Calculated properties

crystal & symmetry & case & theory & remark & isotropic ¹⁷O hyperfine constant A$_{iso}$ [MHz] & axial component of the ¹⁷O hyperfine tensor, (A∥ − A$_{iso}$)/2 [MHz] & quadrupolar coupling constant χ of oxygen-17 [MHz] & η$_{EFG}$ & site spin magnetisation (Voronoi-cell integration) [electrons] & spin-up minus spin-down s occupation in the atom's PAW sphere [electrons] \\
\hline
monoclinic HfO2 & P21/c & Al on Hf's site next to Si on Hf's site, charge 0, spin 1/2, about C1 symmetry, nucleus: O with 1 Si at 1.66 Å and 2 Hf at 2.19 to 2.71 Å, 2.13 Å from the atom with the most spin & HSE06 & a lower, rearranged state exists & -69.6 & -60.3 & 5.75 & 0.33 & 0.359 & 0.011 \\